First-principles data

formula; case; functional; remark; result
2-atom Ta cluster on Ru(0001), with a full layer of H in fcc hollows; lowest-energy motif found, surface reactions not excluded; DFT-PBEsol; "the same calculation in r2SCAN+rVV10 missed its lab check; it reacts with the surface, and a lower structure may well be missing"; "E_b/n relative to isolated adatoms (positive = attractive) 0.61 eV; ΔE per atom relative to bulk metal 1.16 eV; cluster binding energy per atom with respect to atoms in vacuum (> 0 if bound) 7.77 eV"
Al_5 cluster on the clean Ti-terminated TiN(111) surface; lowest-energy isomer identified, without surface reaction; r2SCAN+rVV10; "this method missed its lab check; a larger cell may hold a lower, longer shape; the slab's magnetism may be an artefact"; "E_b/n relative to isolated adatoms (positive = attractive) 0.56 eV; detachment energy of one atom to an isolated adatom 1.01 eV; ΔE per atom relative to bulk metal -0.63 eV; cluster binding energy per atom with respect to atoms in vacuum (> 0 if bound) 4.37 eV; ΔE of fission into supported clusters of size 3 and 2 1.15 eV"
Mn_4 cluster on an h-BN monolayer; lowest-energy isomer identified, without surface reaction; r2SCAN+rVV10; this method missed its lab check; "E_b/n relative to isolated adatoms (positive = attractive) 1.02 eV; detachment energy of one atom to an isolated adatom 2.01 eV; cluster binding energy per atom with respect to atoms in vacuum (> 0 if bound) 1.18 eV; ΔE of fission into supported clusters of size 2 and 2 2.63 eV"
cluster of 3 Ta atoms on the bare GaN(101̄0) surface; lowest-energy isomer identified, without surface reaction; rev-vdW-DF2; "the same calculation in r2SCAN+rVV10 missed its lab check; rests on an intact structure that is metastable against reacting with the surface; the flat form isn't level"; "E_b/n relative to isolated adatoms (positive = attractive) -0.02 eV; detachment energy of one atom to an isolated adatom 0.69 eV; ΔE per atom relative to bulk metal 2.00 eV; cluster binding energy per atom with respect to atoms in vacuum (> 0 if bound) 6.26 eV"
a 2-atom Ti cluster on W(110); lowest form found, unreacted with the surface; DFT-PBEsol; the same calculation in r2SCAN+rVV10 missed its lab check; "E_b/n relative to isolated adatoms (positive = attractive) 0.16 eV; detachment energy of one atom to an isolated adatom 0.32 eV; ΔE per atom relative to bulk metal -0.18 eV; cluster binding energy per atom with respect to atoms in vacuum (> 0 if bound) 6.00 eV"
cluster of 3 Sn atoms on the clean β-Mo₂N(001) surface; lowest-energy isomer identified, without surface reaction; r2SCAN+rVV10; "this method missed its lab check; the slab's magnetism may be an artefact"; "E_b/n relative to isolated adatoms (positive = attractive) -0.17 eV; detachment energy of one atom to an isolated adatom 0.12 eV; cluster binding energy per atom with respect to atoms in vacuum (> 0 if bound) 4.33 eV"
a 2-atom Au cluster on hydroxylated α-Al2O3(0001), with 15.3 bridging OH per nm²; lowest form found, unreacted with the surface; HSE06+D3(BJ)//r2SCAN+rVV10; the same calculation in r2SCAN+rVV10 missed its lab check; "E_b/n relative to isolated adatoms (positive = attractive) 1.08 eV; detachment energy of one atom to an isolated adatom 2.16 eV; cluster binding energy per atom with respect to atoms in vacuum (> 0 if bound) 1.86 eV"
cluster of 6 Au atoms on the bare MgO(100) surface; lowest-energy isomer identified, without surface reaction; rev-vdW-DF2; "the same calculation in r2SCAN+rVV10 missed its lab check; a larger cell may hold a lower, longer shape"; "E_b/n relative to isolated adatoms (positive = attractive) 1.25 eV; ΔE per atom relative to bulk metal 1.04 eV; cluster binding energy per atom with respect to atoms in vacuum (> 0 if bound) 2.33 eV; ΔE of fission into supported clusters of size 4 and 2 1.14 eV; ΔE of fission into supported clusters of size 3 and 3 2.46 eV"
cluster of 2 Ir atoms on the bare RuAl(110) surface; lowest-energy isomer identified, without surface reaction; RPBE; the same calculation in r2SCAN+rVV10 missed its lab check; "E_b/n relative to isolated adatoms (positive = attractive) 0.40 eV; detachment energy of one atom to an isolated adatom 0.79 eV; ΔE per atom relative to bulk metal 0.82 eV; cluster binding energy per atom with respect to atoms in vacuum (> 0 if bound) 5.71 eV"
supported Ir4 cluster on CH₃-modified SiO₂(101) (α-cristobalite phase, Si-CH₃ density 4.9 nm⁻²); lowest-energy isomer identified, without surface reaction; DFT-PBEsol; "the same calculation in r2SCAN+rVV10 missed its lab check; rests on an intact structure that is metastable against reacting with the surface; a cluster reacted with the surface in this method"; "E_b/n relative to isolated adatoms (positive = attractive) 3.98 eV; ΔE per atom relative to bulk metal 3.85 eV; cluster binding energy per atom with respect to atoms in vacuum (> 0 if bound) 4.52 eV; ΔE of fission into supported clusters of size 2 and 2 5.45 eV"
rhodium cluster containing 6 atoms, supported on tantalum(110); lowest-energy isomer identified, without surface reaction; RPBE; the same calculation in r2SCAN+rVV10 missed its lab check; "E_b/n relative to isolated adatoms (positive = attractive) -0.09 eV; detachment energy of one atom to an isolated adatom -0.09 eV; ΔE per atom relative to bulk metal -1.08 eV; cluster binding energy per atom with respect to atoms in vacuum (> 0 if bound) 6.06 eV; ΔE of fission into supported clusters of size 4 and 2 0.01 eV; ΔE of fission into supported clusters of size 3 and 3 0.01 eV"
a 5-atom W cluster on bare monoclinic HfO2(-111); lowest form found, unreacted with the surface; r2SCAN+rVV10; "this method missed its lab check; rests on an intact structure that is metastable against reacting with the surface"; "E_b/n relative to isolated adatoms (positive = attractive) 3.02 eV; detachment energy of one atom to an isolated adatom 3.75 eV; ΔE per atom relative to bulk metal 3.06 eV; cluster binding energy per atom with respect to atoms in vacuum (> 0 if bound) 5.30 eV; ΔE of fission into supported clusters of size 3 and 2 4.95 eV"
a 4-atom Pd cluster on monolayer WSe2; lowest form found, unreacted with the surface; DFT-PBEsol; the same calculation in r2SCAN+rVV10 missed its lab check; "E_b/n relative to isolated adatoms (positive = attractive) 0.25 eV; detachment energy of one atom to an isolated adatom 0.38 eV; ΔE per atom relative to bulk metal 1.81 eV; cluster binding energy per atom with respect to atoms in vacuum (> 0 if bound) 2.64 eV; ΔE of fission into supported clusters of size 2 and 2 0.76 eV"
Cu_3 on H-terminated Si(100)-(2×1), one H per dimer atom; lowest-energy isomer identified, without surface reaction; DFT-PBEsol; "the same calculation in r2SCAN+rVV10 missed its lab check; an atom lies within the surface; includes the cost of raising sunken adatoms to the surface; rests on an intact structure that is metastable against reacting with the surface; the flat form isn't level"; "E_b/n relative to isolated adatoms (positive = attractive) 0.29 eV; detachment energy of one atom to an isolated adatom 0.56 eV"
tantalum cluster containing 2 atoms, supported on titanium(0001); lowest-energy isomer identified, without surface reaction; RPBE; "the same calculation in r2SCAN+rVV10 missed its lab check; the slab's magnetism may be an artefact"; "E_b/n relative to isolated adatoms (positive = attractive) 0.47 eV; detachment energy of one atom to an isolated adatom 0.94 eV; ΔE per atom relative to bulk metal 1.49 eV; cluster binding energy per atom with respect to atoms in vacuum (> 0 if bound) 5.99 eV"
a 2-atom Rh cluster on monolayer MoS2; lowest form found, unreacted with the surface; r2SCAN+rVV10; this method missed its lab check; "E_b/n relative to isolated adatoms (positive = attractive) 0.33 eV; detachment energy of one atom to an isolated adatom 0.67 eV; ΔE per atom relative to bulk metal 2.48 eV; cluster binding energy per atom with respect to atoms in vacuum (> 0 if bound) 3.31 eV"
Mn_2 on bare Ge(100)-p(2×2) featuring buckled surface dimers, no passivation; lowest-energy motif found, surface reactions not excluded; r2SCAN+rVV10; "this method missed its lab check; an atom lies within the surface; it reacts with the surface, and a lower structure may well be missing; its magnetic state differs between methods"; E_b/n relative to isolated adatoms (positive = attractive) 0.09 eV
cluster of 4 Ir atoms on the bare RuO₂(110) surface; lowest-energy isomer identified, without surface reaction; r2SCAN+rVV10; "this method missed its lab check; rests on an intact structure that is metastable against reacting with the surface; the slab's magnetism may be an artefact"; "E_b/n relative to isolated adatoms (positive = attractive) 1.66 eV; detachment energy of one atom to an isolated adatom 3.11 eV; ΔE of fission into supported clusters of size 2 and 2 3.65 eV"
cluster of 4 Ru atoms on the clean β-Si₃N₄(0001) surface; lowest-energy isomer identified, without surface reaction; rev-vdW-DF2; "the same calculation in r2SCAN+rVV10 missed its lab check; the surface is metastable, as it has a lower form"; "E_b/n relative to isolated adatoms (positive = attractive) 0.38 eV; ΔE per atom relative to bulk metal 1.20 eV; cluster binding energy per atom with respect to atoms in vacuum (> 0 if bound) 5.96 eV; ΔE of fission into supported clusters of size 2 and 2 0.34 eV"
a 4-atom Rh cluster on Rh(111); lowest form found, unreacted with the surface; DFT-PBEsol; "the same calculation in r2SCAN+rVV10 missed its lab check; its magnetic state differs between methods"; "E_b/n relative to isolated adatoms (positive = attractive) 0.67 eV; detachment energy of one atom to an isolated adatom 1.01 eV; ΔE per atom relative to bulk metal 1.05 eV; cluster binding energy per atom with respect to atoms in vacuum (> 0 if bound) 5.63 eV; ΔE of fission into supported clusters of size 2 and 2 1.31 eV"
2-atom Al nanocluster on the (0001) face of 4H-SiC, with one hydrogen atom bound to each outermost silicon atom; lowest-energy isomer identified, without surface reaction; DFT-PBEsol; the same calculation in r2SCAN+rVV10 missed its lab check; "E_b/n relative to isolated adatoms (positive = attractive) 0.61 eV; detachment energy of one atom to an isolated adatom 1.21 eV; ΔE per atom relative to bulk metal 2.64 eV; cluster binding energy per atom with respect to atoms in vacuum (> 0 if bound) 1.17 eV"
Cu_5 cluster on monolayer MoSe₂; lowest-energy isomer identified, without surface reaction; DFT-PBEsol; the same calculation in r2SCAN+rVV10 missed its lab check; "E_b/n relative to isolated adatoms (positive = attractive) 0.82 eV; detachment energy of one atom to an isolated adatom 1.32 eV; ΔE per atom relative to bulk metal 1.63 eV; cluster binding energy per atom with respect to atoms in vacuum (> 0 if bound) 2.45 eV; ΔE of fission into supported clusters of size 3 and 2 1.67 eV"
tungsten cluster containing 6 atoms, supported on platinum(111); lowest-energy isomer identified, without surface reaction; RPBE; "the same calculation in r2SCAN+rVV10 missed its lab check; rests on an intact structure that is metastable against reacting with the surface"; "E_b/n relative to isolated adatoms (positive = attractive) 0.35 eV; detachment energy of one atom to an isolated adatom 0.48 eV; ΔE per atom relative to bulk metal 1.41 eV; cluster binding energy per atom with respect to atoms in vacuum (> 0 if bound) 6.24 eV; ΔE of fission into supported clusters of size 4 and 2 1.19 eV; ΔE of fission into supported clusters of size 3 and 3 0.71 eV"
iridium cluster containing 5 atoms, supported on copper(111); lowest-energy isomer identified, without surface reaction; DFT-PBEsol; "the same calculation in r2SCAN+rVV10 missed its lab check; a larger cell may hold a lower, longer shape"; "E_b/n relative to isolated adatoms (positive = attractive) 1.58 eV; detachment energy of one atom to an isolated adatom 1.95 eV; ΔE per atom relative to bulk metal 1.89 eV; cluster binding energy per atom with respect to atoms in vacuum (> 0 if bound) 6.48 eV; ΔE of fission into supported clusters of size 3 and 2 2.90 eV"
adsorbed Ru4 cluster on the basal plane of monolayer 1T-SnS₂; lowest-energy isomer identified, without surface reaction; HSE06+D3(BJ)//r2SCAN+rVV10; "the same calculation in r2SCAN+rVV10 missed its lab check; rests on an intact structure that is metastable against reacting with the surface; the program warned about an electronic state; the flat form isn't level"; "E_b/n relative to isolated adatoms (positive = attractive) 0.28 eV; cluster binding energy per atom with respect to atoms in vacuum (> 0 if bound) 4.70 eV"
adsorbed Ta2 cluster on the basal plane of monolayer 1T-PtSe₂; lowest-energy motif found, surface reactions not excluded; rev-vdW-DF2; "the same calculation in r2SCAN+rVV10 missed its lab check; an atom lies within the surface; it reacts with the surface, and a lower structure may well be missing"; "E_b/n relative to isolated adatoms (positive = attractive) 0.46 eV; ΔE per atom relative to bulk metal 0.36 eV; cluster binding energy per atom with respect to atoms in vacuum (> 0 if bound) 7.90 eV"
ruthenium cluster containing 6 atoms, supported on silver(111); lowest-energy isomer identified, without surface reaction; r2SCAN+rVV10; this method missed its lab check; "E_b/n relative to isolated adatoms (positive = attractive) 1.76 eV; ΔE per atom relative to bulk metal 2.23 eV; cluster binding energy per atom with respect to atoms in vacuum (> 0 if bound) 4.44 eV; ΔE of fission into supported clusters of size 4 and 2 2.59 eV; ΔE of fission into supported clusters of size 3 and 3 2.77 eV"
graphene-supported Re_5 cluster; lowest-energy isomer identified, without surface reaction; rev-vdW-DF2; the same calculation in r2SCAN+rVV10 missed its lab check; "E_b/n relative to isolated adatoms (positive = attractive) 4.17 eV; detachment energy of one atom to an isolated adatom 5.86 eV; ΔE per atom relative to bulk metal 3.72 eV; cluster binding energy per atom with respect to atoms in vacuum (> 0 if bound) 4.36 eV; ΔE of fission into supported clusters of size 3 and 2 5.70 eV"
Cu_4 cluster on monolayer MoTe₂; lowest-energy isomer identified, without surface reaction; DFT-PBEsol; the same calculation in r2SCAN+rVV10 missed its lab check; "E_b/n relative to isolated adatoms (positive = attractive) 0.66 eV; detachment energy of one atom to an isolated adatom 1.07 eV; ΔE per atom relative to bulk metal 1.67 eV; cluster binding energy per atom with respect to atoms in vacuum (> 0 if bound) 2.41 eV; ΔE of fission into supported clusters of size 2 and 2 1.24 eV"
cluster of 4 W atoms on the bare TaC(100) surface; lowest-energy isomer identified, without surface reaction; DFT-PBEsol; the same calculation in r2SCAN+rVV10 missed its lab check; "E_b/n relative to isolated adatoms (positive = attractive) 2.16 eV; detachment energy of one atom to an isolated adatom 3.82 eV; ΔE per atom relative to bulk metal 1.85 eV; cluster binding energy per atom with respect to atoms in vacuum (> 0 if bound) 7.29 eV; ΔE of fission into supported clusters of size 2 and 2 3.44 eV"
a 2-atom Mo cluster on bare AlN(10-10); lowest form found, unreacted with the surface; r2SCAN+rVV10; this method missed its lab check; "E_b/n relative to isolated adatoms (positive = attractive) 1.14 eV; detachment energy of one atom to an isolated adatom 2.28 eV; ΔE per atom relative to bulk metal 2.66 eV; cluster binding energy per atom with respect to atoms in vacuum (> 0 if bound) 3.32 eV"
a 3-atom Cu cluster on monolayer 1T-HfS2; lowest form found, unreacted with the surface; DFT-PBEsol; the same calculation in r2SCAN+rVV10 missed its lab check; "E_b/n relative to isolated adatoms (positive = attractive) -0.52 eV; detachment energy of one atom to an isolated adatom -0.83 eV; ΔE per atom relative to bulk metal 1.31 eV; cluster binding energy per atom with respect to atoms in vacuum (> 0 if bound) 2.76 eV"